{"formula": "CaCu2Si2N", "sg": "I4/mmm", "xc": "MACE-MPA-0 (machine-learned potential)", "heat of formation [eV per atom]": -0.51}
{"formula": "NbTaTi2C4", "sg": "P2/m", "xc": "GGA-PBEsol", "heat of formation [eV per atom]": -0.84}
{"formula": "NaTaF6", "sg": "Fm-3m", "xc": "SCAN", "heat of formation [eV per atom]": -3.43}
{"formula": "ordered Al0.4Sc0.6N", "sg": "C2/m", "xc": "HSE", "heat of formation [eV per atom]": -1.69}
{"formula": "AgLuO2", "sg": "P6_3/mmc", "xc": "r²SCAN", "heat of formation [eV per atom]": -2.48}
{"formula": "Ti2LiC", "sg": "R3m", "xc": "LDA", "heat of formation [eV per atom]": -0.40}
{"formula": "TaAg3S3Te", "sg": "R3m", "xc": "rSCAN", "remark": "doubtful: it includes the strain energy of another functional's geometry", "heat of formation [eV per atom]": -0.53}
{"formula": "Al6AgIrTi", "sg": "P4mm", "xc": "MS-PBEl", "heat of formation [eV per atom]": -0.19}
{"formula": "Ta3MoAs4", "sg": "C2", "xc": "PET-OMAD-S (machine-learned potential)", "heat of formation [eV per atom]": -0.51}
{"formula": "GaAg2BSe3S", "sg": "P1", "xc": "LDA", "heat of formation [eV per atom]": -0.30}
{"formula": "CaCo2SiGa", "sg": "I4mm", "xc": "HSE", "heat of formation [eV per atom]": -0.23}
{"formula": "Au3CuI4", "sg": "P-43m", "xc": "GGA-PBEsol", "heat of formation [eV per atom]": -0.09}
{"formula": "Mn3Ge", "sg": "P6_3/mmc", "xc": "r2SCAN-L", "heat of formation [eV per atom]": -0.07}
{"formula": "PdPtHf2", "sg": "Cmmm", "xc": "HSE", "remark": "doubtful: it includes the strain energy of another functional's geometry", "heat of formation [eV per atom]": -0.91}
{"formula": "BiSeCl", "sg": "P3m1", "xc": "r2SCAN+D3(BJ)", "heat of formation [eV per atom]": -0.79}
{"formula": "Ta3Ru2In3", "sg": "P-62m", "xc": "PET-MAD-S 1.6 (machine-learned potential)", "heat of formation [eV per atom]": -0.11}